Calculated properties

BaMgH4 (Cmcm), holes | r2SCAN + SOC | peak thermoelectric power factor per relaxation time at 300 K: 3.1 ×10¹⁰ W/(m K² s) | peak thermoelectric power factor per relaxation time at 600 K: 8.5 ×10¹⁰ W/(m K² s) | peak thermoelectric power factor per relaxation time at 900 K: 15 ×10¹⁰ W/(m K² s)
Pd3P2S8 (P-3m1, no. 164), negative charge carriers (e⁻) | HSE06 + SOC | peak thermoelectric power factor per relaxation time at 300 K: 13 ×10¹⁰ W/(m K² s) | peak thermoelectric power factor per relaxation time at 600 K: 24 ×10¹⁰ W/(m K² s) | peak thermoelectric power factor per relaxation time at 900 K: 37 ×10¹⁰ W/(m K² s)
SrC2O2N2 (R3c, no. 161), negative charge carriers (e⁻) | HSE06 + SOC | peak thermoelectric power factor per relaxation time at 300 K: 13 ×10¹⁰ W/(m K² s) | peak thermoelectric power factor per relaxation time at 600 K: 14 ×10¹⁰ W/(m K² s) | peak thermoelectric power factor per relaxation time at 900 K: 17 ×10¹⁰ W/(m K² s)
CaTa2O3(PO4)2 (C2/c), electrons | HSE06 + SOC | peak thermoelectric power factor per relaxation time at 300 K: 12 ×10¹⁰ W/(m K² s) | peak thermoelectric power factor per relaxation time at 600 K: 20 ×10¹⁰ W/(m K² s) | peak thermoelectric power factor per relaxation time at 900 K: 25 ×10¹⁰ W/(m K² s)
langasite-type Ca3Al3TaSi2O14, negative charge carriers (e⁻) | HSE06 + SOC | peak thermoelectric power factor per relaxation time at 300 K: 15 ×10¹⁰ W/(m K² s) | peak thermoelectric power factor per relaxation time at 600 K: 16 ×10¹⁰ W/(m K² s) | peak thermoelectric power factor per relaxation time at 900 K: 13 ×10¹⁰ W/(m K² s)
YMgAl (P-62m), holes | HSE06 + SOC | peak thermoelectric power factor per relaxation time at 300 K: 0.58 ×10¹⁰ W/(m K² s) | peak thermoelectric power factor per relaxation time at 600 K: 2.6 ×10¹⁰ W/(m K² s) | peak thermoelectric power factor per relaxation time at 900 K: 4.0 ×10¹⁰ W/(m K² s)
barium calcium phosphide (Ba2CaP2) (P21/c, no. 14), negative charge carriers (e⁻) | HSE06 + SOC | peak thermoelectric power factor per relaxation time at 300 K: 6.9 ×10¹⁰ W/(m K² s) | peak thermoelectric power factor per relaxation time at 600 K: 14 ×10¹⁰ W/(m K² s) | peak thermoelectric power factor per relaxation time at 900 K: 18 ×10¹⁰ W/(m K² s)
LiBeSb (P63mc), electrons | r2SCAN + SOC (remark: The undoped crystal's own electrons and holes change the coefficient by 10 μV/K or more up to 10¹⁸ per cm³ at 900 K, and the second set's often at heavier doping and lower temperature too. Those values hang on the gap, and on giving electrons and holes the same relaxation time. r2SCAN usually makes a gap too narrow. HSE06 gives these bands a gap of 1.12 eV) | maximum power factor per unit relaxation time (PF/τ) for Seebeck magnitudes ≥ 100 μV/K at 300 K: 20 ×10¹⁰ W/(m K² s)
Ba3SrCa2W2O12 (P1), holes | HSE06 + SOC | peak thermoelectric power factor per relaxation time at 300 K: 17 ×10¹⁰ W/(m K² s) | peak thermoelectric power factor per relaxation time at 600 K: 20 ×10¹⁰ W/(m K² s) | peak thermoelectric power factor per relaxation time at 900 K: 21 ×10¹⁰ W/(m K² s)
lead tin telluride (PbSn3Te4) (Cmmm, no. 65), negative charge carriers (e⁻) | r2SCAN + SOC (remark: The undoped crystal's own electrons and holes change the coefficient by 10 μV/K or more up to 10¹⁹ per cm³ at 300 K, up to 10¹⁹ at 600 K and up to 10²⁰ at 900 K, and the second set's often at heavier doping and lower temperature too. Those values, of which some even have their sign reversed, hang on the gap, and on giving electrons and holes the same relaxation time. r2SCAN usually makes a gap too narrow. HSE06 gives these bands a gap of 0.05 eV) | peak thermoelectric power factor per relaxation time at 300 K: 23 ×10¹⁰ W/(m K² s) | peak thermoelectric power factor per relaxation time at 600 K: 81 ×10¹⁰ W/(m K² s) | peak thermoelectric power factor per relaxation time at 900 K: 150 ×10¹⁰ W/(m K² s)
SrSe2O5 (P-1), holes | HSE06 + SOC (remark: The holes are so heavy that they may hop rather than move in bands, which the calculation assumes) | peak thermoelectric power factor per relaxation time at 300 K: 4.1 ×10¹⁰ W/(m K² s) | peak thermoelectric power factor per relaxation time at 600 K: 5.2 ×10¹⁰ W/(m K² s) | peak thermoelectric power factor per relaxation time at 900 K: 5.5 ×10¹⁰ W/(m K² s)
chalcopyrite CuBSe2, valence-band holes | HSE06 + SOC | peak thermoelectric power factor per relaxation time at 300 K: 9.5 ×10¹⁰ W/(m K² s) | peak thermoelectric power factor per relaxation time at 600 K: 33 ×10¹⁰ W/(m K² s) | peak thermoelectric power factor per relaxation time at 900 K: 57 ×10¹⁰ W/(m K² s)